DFT results

formula	space group	system	functional	remark	defect formation enthalpy ΔHf [eV]
tetragonal Au2CaSr2	#127	neutral vacant Sr site (Va_Sr), 40-site supercell, all Δμ = 0 relative to the elemental phases	GGA-PBEsol	-	1.98
trigonal Ga3CoLa3Ge2	#157	neutral antisite Ga on the La sublattice (Ga_La), 27-site supercell, all Δμ = 0 relative to the elemental phases	GGA-PBEsol	-	2.27
Pt5Au4	I4/mmm	neutral Au vacancy, 27-atom cell, Pt-rich	MACE-MPA-0 (machine-learned potential)	-	1.04
orthorhombic Hg3Cd4Te7	#44	neutral Cd self-interstitial (Cd_i), 28-site supercell, all Δμ = 0 relative to the elemental phases	MACE-MPA-0+D3(BJ) (machine-learned potential)	-	0.59
rhombohedral Y8GeAs4S3	#166	neutral B interstitial (B_i), 32-site supercell, all Δμ = 0 relative to the elemental phases	r2SCAN+SOC	doubtful: it includes the strain energy of another functional's geometry	2.68
monoclinic NiFeBaP2	#5	neutral vacant Fe site (Va_Fe), 30-site supercell, all Δμ = 0 relative to the elemental phases	PET-OMat-S (machine-learned potential)	-	1.51
LaZnAl	C2/m	neutral Zn-on-Al antisite, 24-atom cell, from the pure elements	r²SCAN	-	0.18
tetragonal ZnTi4Ge7	#119	neutral vacant Zn site (Va_Zn), 48-site supercell, all Δμ = 0 relative to the elemental phases	HSE	doubtful: it includes the strain energy of another functional's geometry	1.41
monoclinic ordered InTe0.25S0.75	#6	neutral vacant In site (Va_In) (site 1 of 4), 32-site supercell, all Δμ = 0 relative to the elemental phases	HSE	doubtful: it includes the strain energy of another functional's geometry	3.51
orthorhombic Al7CoTa2Ti2	#44	neutral vacant Ti site (Va_Ti) (site 1 of 2), 24-site supercell, all Δμ = 0 relative to the elemental phases	r²SCAN	-	2.44
Ba7Al4Ge9	Fmm2	neutral Ge vacancy (site 2 of 5), 40-atom cell, from the pure elements	HSE	doubtful: it includes the strain energy of another functional's geometry	1.58
monoclinic PtSn3S4Se4	#6	neutral O interstitial (O_i), 24-site supercell, all Δμ = 0 relative to the elemental phases	SCAN	doubtful: it includes the strain energy of another functional's geometry	-1.19
hexagonal Pt3Ti5	#193	neutral vacant Ti site (Va_Ti) (8-fold site), 32-atom simulation cell, Ti-rich chemical potentials	SOGGA	doubtful: it includes the strain energy of another functional's geometry	2.11
WMo3Se3Te5	P1	neutral Te vacancy (site 5 of 5), 24-atom cell, from the pure elements	r²SCAN	doubtful: it includes the strain energy of another functional's geometry	2.56
tetragonal Ga4CuPd3Y2	#115	neutral vacant Pd site (Va_Pd) (5-fold site), 30-site supercell, all Δμ = 0 relative to the elemental phases	r²SCAN	-	1.68
Sc3ZrN4	Cmmm	neutral Sc vacancy (site 2 of 2), 32-atom cell, from the pure elements	PET-OMat-S (machine-learned potential)	-	5.18
rhombohedral CoRh3La8	#166	neutral antisite Co on the Rh sublattice (Co_Rh), 24-site supercell, all Δμ = 0 relative to the elemental phases	r2SCAN+rVV10	doubtful: it relaxed to a cell whose proportions differ from the given one's by over 8%	1.83
trigonal ordered Zr0.5Ti1.5CS	#156	neutral vacant S site (Va_S) (next to 6 Ti), 32-site supercell, all Δμ = 0 relative to the elemental phases	GGA-PBEsol	-	3.86
cubic Pt4LaCa	#216	neutral vacant Ca site (Va_Ca), 24-site supercell, all Δμ = 0 relative to the elemental phases	r2SCAN+SOC	-	1.70
monoclinic NaC2O2	#14	neutral vacant C site (Va_C) (site 1 of 2), 40-site supercell, all Δμ = 0 relative to the elemental phases	GGA-PBEsol	-	0.82
tetragonal Ga4Au3IrLa2	#115	neutral antisite Au on the Ga sublattice (Au_Ga) (site 2 of 3), 30-site supercell, all Δμ = 0 relative to the elemental phases	HSE	doubtful: it includes the strain energy of another functional's geometry	0.70
Zr2SnSiTe2	P-4m2	neutral Zr vacancy, 24-atom cell, from the pure elements	HSE	doubtful: it includes the strain energy of another functional's geometry	3.45
W3Si5C8	Cm	neutral Si-on-C antisite (site 4 of 8), 32-atom cell, from the pure elements	optPBE-vdW	doubtful: it includes the strain energy of another functional's geometry	2.56
orthorhombic TlGeI3	#62	neutral vacant Ge site (Va_Ge), 40-site supercell, all Δμ = 0 relative to the elemental phases	r2SCAN+SOC	doubtful: it includes the strain energy of another functional's geometry	1.53